crystal	system	method	remark	result
indium gallium oxide (amorphous, 1 In per 5 Ga)	Ga atom (neighbours O at 1.82, 1.84, 1.89 and 1.91 Å; nearest metal Ga at 2.95 Å), defect-free, quenched sample 5	r2SCAN meta-GGA	not checked against measurements; a learned potential made the glass	initial-state Ga 1s binding-energy shift (relative to its element's mean in the defect-free film) 0.09 eV
gallium zinc oxide (amorphous, 5 Ga per 1 Zn)	Ga atom (neighbours O at 1.85, 1.85, 1.86 and 1.92 Å; nearest metal Ga at 2.81 Å; 1.89 Å from the defect) at an O vacancy (charge +2; the missing O was bonded to 3 Ga; nearest metals Ga at 1.9 Å, Ga at 2.6 Å, Ga at 2.8 Å, Ga at 3.0 Å and Ga at 3.0 Å)	r2SCAN meta-GGA	not checked against measurements; a learned potential made the glass; includes a lasting rearrangement of the glass; without the cell's charged background, about 0.2 eV higher per unit of positive charge; with the core hole its sign may differ	initial-state Ga 1s binding-energy shift (relative to its element's mean in the defect-free film) 0.37 eV; initial-state Ga 1s binding-energy shift (relative to the same atom without the defect) 0.65 eV
indium gallium oxide (amorphous, 1 In per 2 Ga)	Ga atom (bonded to 4 O; 3.50 Å from the defect) at interstitial H (charge -1; as H on metal; nearest metals Ga at 1.5 Å, In at 2.7 Å, Ga at 2.8 Å, Ga at 3.5 Å and Ga at 3.6 Å)	r2SCAN meta-GGA	not checked against measurements; a learned potential made the glass; usually not the lowest form at this charge; includes a lasting rearrangement of the glass; without the cell's charged background, about 0.2 eV higher per unit of positive charge; with the core hole its sign may differ	initial-state Ga 1s binding-energy shift (relative to its element's mean in the defect-free film) -0.06 eV; initial-state Ga 1s binding-energy shift (relative to the same atom without the defect) 0.14 eV